- MoIrCuAl6 (space group I4mm), (100) surface, 8.0 Å film: DFT (LDA) work function 4.57 eV
- TaTi(010) slab (space group Cmmm, orthorhombic), film thickness 9.2 Å: RPBE work function 4.00 eV
- HfNiSi (space group F-43m), (110) surface, 6.1 Å film: DFT-HSE06 work function 4.07 eV
- Ni (space group Fm-3m), (001) surface, 14.1 Å film: DFT-PBE work function 4.89 eV [experiment: work function = 5.22 eV ((001) face)]
- nickel trialuminide(010) slab (space group C2/m, monoclinic), film thickness 6.9 Å: DFT-r2SCAN work function 4.26 eV
- ZrTiSnSe6, I substituting for Se (next to 2 Sn and 1 Ti) in a sheet, 16.7% I: DFT-PBEsol (remark: doubtful) work function 5.31 eV
- Hf$_{2}$S$_{10}$Zr$_{3}$, substitutional phosphorus impurity at the sulfur site (P$_{\mathrm{S}}$) (site 2 of 5) in a sheet, 1 of 20 replaced: DFT-r2SCAN work function 6.55 eV
- LiFe6Ge4 (space group R-3m), (0001) surface, 19.2 Å film: DFT-PBEsol work function 4.88 eV